Task: estimate the r²SCAN result for Zr on Ga's site next to a vacancy of Ga in beta-Ga2O3 in C2/m (on the Ga site with 4 O neighbours at a mean 1.84 Å and the Ga site with 4 O neighbours at a mean 1.84 Å, net spin 2 μB at charge +2 and 1 μB at charge +1) (remark: the same atoms are lower as another defect; one charge is never the lowest (negative U); the spin is unsure; the pair isn't bound at some charges; one vibration describes it poorly; such values missed their lab check).
Answer: effective vibrational energy ħΩ of the charge +2 state along the +2/+1 configuration coordinate 17 meV, SHR in charge state +1, from the geometry of charge state +2 71 and effective vibrational energy ħΩ of the charge +1 state along the +2/+1 configuration coordinate 28 meV

Q: What does HSE give for Lu on Hf's site next to Lu on Hf's site in monoclinic HfO2 in P21/c (net spin 0 μB at charge 0 and 1 μB at charge -1, in a metastable form at charge -1) (remark: one charge is never the lowest (negative U); one vibration describes it poorly; such values missed their lab check)?
A: The effective vibrational energy ħΩ of the charge 0 state along the 0/-1 configuration coordinate is 57 meV, the SHR in charge state -1, from the geometry of charge state 0 is 110 and the effective vibrational energy ħΩ of the charge -1 state along the 0/-1 configuration coordinate is 38 meV.

Q: What does HSE give for the point defect Fe_Hf in ordered Hf0.5Zr0.5O2 in No. 7 (spin state with total moment 4 μB for defect charge +2 and 5 μB for defect charge +1, metastable form of the defect at charge +2) (remark: the same atoms are lower as another defect; may be a broken-symmetry spin state; the spin is unsure; such values missed their lab check)?
A: The effective vibrational energy ħΩ of the charge +2 state along the +2/+1 configuration coordinate is 26 meV, the Franck–Condon energy EFC in final charge state +1, from the ground-state geometry of initial charge state +2 is 1.24 eV, the SHR in charge state +1, from the geometry of charge state +2 is 36, the effective vibrational energy ħΩ of the charge +1 state along the +2/+1 configuration coordinate is 29 meV and the PL band width W(0 K) for electron capture by the +2 state is 0.53 eV.

Task: estimate the DD-r2SCAN result for Al on As's site in zinc-blende AlAs in F-43m (net spin 2 μB at charge +2 and 3 μB at charge +1) (remark: one charge is never the lowest (negative U); such values missed their lab check).
Answer: effective vibrational energy ħΩ of the charge +2 state along the +2/+1 configuration coordinate 14 meV, Franck–Condon energy EFC in final charge state +1, from the ground-state geometry of initial charge state +2 0.82 eV, SHR in charge state +1, from the geometry of charge state +2 25, effective vibrational energy ħΩ of the charge +1 state along the +2/+1 configuration coordinate 32 meV and PL band width W(0 K) for electron capture by the +2 state 0.34 eV

Q: What does r²SCAN give for the point defect V_Ti in anatase titanium(IV) oxide (spin state with total moment 2 μB for defect charge 0 and 1 μB for defect charge -1, metastable form of the defect at charge 0) (remark: one charge is never the lowest (negative U); one vibration describes it poorly; such values missed their lab check)?
A: The effective vibrational energy ħΩ of the charge 0 state along the 0/-1 configuration coordinate is 17 meV, the SHR in charge state -1, from the geometry of charge state 0 is 67 and the effective vibrational energy ħΩ of the charge -1 state along the 0/-1 configuration coordinate is 24 meV.

Q: What does HSE give for the point defect Ni_Zr in monoclinic zirconium(IV) oxide (spin state with total moment 2 μB for defect charge +2 and 1 μB for defect charge +1, metastable form of the defect at charge +2) (remark: the same atoms are lower as another defect; such values missed their lab check)?
A: The effective vibrational energy ħΩ of the charge +2 state along the +2/+1 configuration coordinate is 32 meV, the Franck–Condon energy EFC in final charge state +1, from the ground-state geometry of initial charge state +2 is 1.25 eV, the SHR in charge state +1, from the geometry of charge state +2 is 30, the effective vibrational energy ħΩ of the charge +1 state along the +2/+1 configuration coordinate is 37 meV and the PL band width W(0 K) for electron capture by the +2 state is 0.57 eV.